Simulation summary

Formula  Space group  System  Theory  Walk-off angle along the optimal phase-matching direction at 10600 nm [degrees]  Δn at 10600 nm  Shortest phase-matching SHG output wavelength [nm]
tetragonal zinc tin selenide (Zn2SnSe4)  I-42m, no. 121  wavelength: 10600  crystal optics for second-harmonic generation (r2SCAN's bands, shifted to HSE06's gap)  1.2  0.055  1041